Computed values

At the HSE06 + SOC level, holes in K2CuVS4 (Fddd) shows a Seebeck coefficient S at T = 600 K and doping concentration 1e+18 cm⁻³ of 744 uV/K, a Seebeck coefficient S at T = 600 K and doping concentration 1e+19 cm⁻³ of 546 uV/K, a Seebeck coefficient S at T = 600 K and doping concentration 1e+20 cm⁻³ of 349 uV/K and a Seebeck coefficient S at T = 600 K and doping concentration 1e+21 cm⁻³ of 161 uV/K. At the r2SCAN level, Ca2AuN (Cmcm) shows a frequency-pressure slope of the highest phonon mode of 7.5 cm-1/GPa, a γ_i of the highest-frequency mode of 1.04, a lowest mode Grüneisen constant from 50 cm-1 upwards of 0.14 and a volumetric elastic modulus of 65 GPa. According to HSE06, the indium aluminum antimonide In3AlSb4 (P-43m) has an optical dielectric constant of 12.5, a refr. index of 3.53, a birefringence Δn of 0.000, a reflectance R (hν < E_g) of 0.312 and an electronic polarizability volume of 50.2 Å³ per formula unit. At the r2SCAN level, NaLi2AsO4 (Pmn21) (at 300 K) shows an a-axis lattice thermal conductivity of a single 100 nm grain of 5.9 W/mK, a lattice thermal conductivity along the b axis within a single 100 nm grain of 2.9 W/mK and a phonon thermal conductivity in the c direction inside one 100 nm grain of 3.7 W/mK.